DFT results

* NiSi2(111)/InGaAs2(100) [zincblende (110)] interface: r2SCAN+rVV10 with HSE06 band edges (remark: this method failed a lab check: a barrier's change between two metals on one substrate) n-SBH -0.0574 eV, p-SBH 0.616 eV
* Ta(110)/LiAlSi(110) interface: r2SCAN+rVV10 with HSE06 band edges (remark: this method failed a lab check: a barrier's change between two metals on one substrate) n-SBH 0.211 eV, p-SBH 0.253 eV